DFT results

According to rev-vdW-DF2, a CH3 overlayer on Al-terminated D023-ZrAl3(110) (1.47 nm² cell) has an electron work function at a surface coverage of 0.7 nm⁻² of 4.30 eV, a Bader net charge per adsorbed species (mean) at 0.7/nm² of -0.72 e, an electron work function at a surface coverage of 2.7 nm⁻² of 4.52 eV, a Bader net charge per adsorbed species (mean) at 2.7/nm² of -0.71 e, an electron work function at a surface coverage of 4.1 nm⁻² of 4.54 eV and a Bader net charge per adsorbed species (mean) at 4.1/nm² of -0.73 e.

According to r2SCAN+rVV10//rev-vdW-DF2, SiHBr2(ads) → SiBr2(ads) + H(ads) on hexagonal MoSi2(10-11) (Si termination) (remark: the same calculation in rev-vdW-DF2 missed its lab check; the surface itself rearranges; a bond is so stretched that an adsorbate may be little more than its pieces; no saddle, as the path falls straight to the products) has an energy of the highest point on the proposed path relative to the adsorbed reactant of 0.18 eV.

According to harmonic transition-state theory on r2SCAN+rVV10//rev-vdW-DF2, the reaction Ti(N(CH3)2)2Cl2* → Ti(N(CH3)2)2Cl* + Cl* on Si/Ti-terminated C54-TiSi2(131) (axes a < b < c) (remark: the same calculation in rev-vdW-DF2 missed its lab check on barriers; the saddle has no imaginary mode on a rigid slab; it probably has a faster way to split) has a base-10 logarithm of the forward reaction rate constant in s⁻¹ at 200 °C of 6.6, a base-10 logarithm of the forward reaction rate constant in s⁻¹ at 300 °C of 7.8, a base-10 logarithm of the forward reaction rate constant in s⁻¹ at 400 °C of 8.7, a log10 of the reverse rate constant in s⁻¹ at 300 °C, per site at unit coverages of -1.8 and a common logarithm of the reaction probability per molecule striking the surface from the gas at 300 °C of 0.0.

At the LAK on r2SCAN geometries level, an In atom (with a share of the trapped electrons; neighbours O at 2.15, 2.23, 2.25 and 2.31 Å; nearest metal Ga at 2.74 Å; 1.59 Å from the defect) at an O vacancy (charge 0; the missing O was bonded to 1 In and 2 Ga; nearest metals In at 1.6 Å, Ga at 1.7 Å, Ga at 2.4 Å, Ga at 3.2 Å and Ga at 3.7 Å) in In-Ga-O in the amorphous phase (In:Ga at. ratio 1:2) (remark: such values missed their lab check, which had only other elements; a learned potential made the glass) shows a ¹¹⁵In nuclear quadrupole coupling constant (C_Q) of 237 MHz and an EFG asymmetry parameter η of 0.47.

At the HSE06 on r2SCAN geometries level, an O atom (bonded to 1 Ga and 3 Zn; 3.50 Å from the defect) at an O vacancy (charge +2; the missing O was bonded to 4 Zn; nearest metals Zn at 2.4 Å, Zn at 2.8 Å, Zn at 3.0 Å, Zn at 3.1 Å and Ga at 3.6 Å) in a-InGaZnO (In:Ga:Zn = 1:3:6) (remark: such values missed their lab check; a learned potential made the glass; includes a lasting rearrangement of the glass) shows a NQCC C_Q for ¹⁷O of -2.65 MHz.

According to r2SCAN+rVV10, an Ir atom (bonded to 5 C, and to 3 Ir of the surface) of intact adsorbed (1,5-cyclooctadiene)(ethylcyclopentadienyl)iridium on Ir(111) (clean surface) (coverage 0.63 per nm²) (remark: partly dissociated, with a bond stretched by over 18%) has a d_min(Ir–C) of 2.10 Å, a length of the longest iridium–carbon bond of 2.39 Å, a shortest bond length Ir-Ir (to the surface) of 2.63 Å, a longest bond length Ir-Ir (to the surface) of 2.89 Å and a perpendicular height above the outermost heavy atom of the adsorbate-free substrate of 2.3 Å.

At the RPBE level, one cobalt adatom on a 1×1 commensurate silver overlayer two atomic layers thick on Pt(111) (remark: not checked against measurements; the added element's arrangement is assumed) shows a minimum activation energy for surface diffusion by hopping of 0.010 eV.

At the LC-ωPBE-D3(BJ)/SMD//B3LYP-D4 level, the aqueous cleavage of the Si-C bond of Si(OH)3-C6H5 (a cluster model of a low-k film, as made or after a plasma) by water (3 further explicit waters, in pure water, direct path with no adduct) (remark: this method missed its lab check) shows an effective activation Gibbs energy at 25 °C (maximum rise above the lowest preceding minimum, reactants included) of 166.7 kJ mol⁻¹ and a log₁₀(k_TST/s⁻¹) per bond (pure H₂O, 25 °C) of -16.4.